{"compound": "Si-site vacancy close to the interface of a HfO2/SiO2 bilayer on Si(001)", "system": "Si side of interface 1 (upper Si(001) face adjoining SiO2), depth 7.2 Å, site with 4 Si neighbors", "method": "hybrid DFT (HSE06)", "remark": "one site in one model; a nearby site is lower; a lower state of another sort isn't counted; the defect moves or rebonds away from this site; this method missed its lab check; includes rebonding", "energy level above the valence band of silicon for a vertical change of charge state from 0 to -1 [eV]": 0.99, "E_relax after vertical transition (0 → -1) [eV]": 0.47, "energy level above the valence band of silicon for a vertical change of charge state from -1 to 0 [eV]": 0.34, "E_relax after vertical transition (-1 → 0) [eV]": 0.18, "mass-weighted structural difference between the equilibrium geometries in charge states 0 and -1 [amu^½ Å]": 10.0}
{"compound": "a Si vacancy near the interface of Hf0.5Zr0.5O2/SiO2 on Si(001)", "system": "1.7 Å into the Si from interface 1, the upper (001) face of Si against SiO2, at a site bonded to 4 Si", "method": "hybrid DFT (HSE06)", "remark": "one site in one model; one charge is only metastable; includes a wider rearrangement of the stack; this method missed its lab check; includes rebonding", "energy level above the valence band of silicon for a vertical change of charge state from -1 to 0 [eV]": 0.47, "E_relax after vertical transition (-1 → 0) [eV]": 0.86, "mass-weighted structural difference between the equilibrium geometries in charge states 0 and -1 [amu^½ Å]": 12.7}